DFT results

Compound	Space group	Functional	Remark	net magnetization [Bohr magnetons per atom]
Ag2PdCl4	Cmce	r²SCAN	-	0.00
CoKF4	R3m, rhombohedral	HSE	-	0.00
Cu2Sr3O5	Immm, orthorhombic	r²SCAN	-	0.00
Ag2CoF7	P-1	r²SCAN+U	-	0.00
BiLaK2Te4	P2/m, monoclinic	HSE	-	0.00
MnThSiO	P4/nmm, tetragonal	r²SCAN	-	0.00
CaRaI4	P2/c, monoclinic	HSEsol	-	0.00
Sr4Co2Fe2O11	Pmm2	r²SCAN	-	0.00
Fe2CeP2	I4/mmm, tetragonal	r²SCAN+rVV10	the magnetic order is undecided	0.05
SmRbTe2	R-3m, rhombohedral	GGA-PBE	4f moments left out	0.00
AlGa2Pt4Pd	Pbam, orthorhombic	GGA-PBE	-	0.00
YSeBr	Pmmn, orthorhombic	r²SCAN+rVV10	-	0.00
Ni2Eu	Fd-3m, cubic	r²SCAN	-	2.24
Cu2Y2O5	I41/amd, tetragonal	r²SCAN	-	0.00
SnBaP2S6	P21, monoclinic	r²SCAN+rVV10	-	0.00
Ni2LuSi	Cmcm, orthorhombic	r²SCAN	-	0.00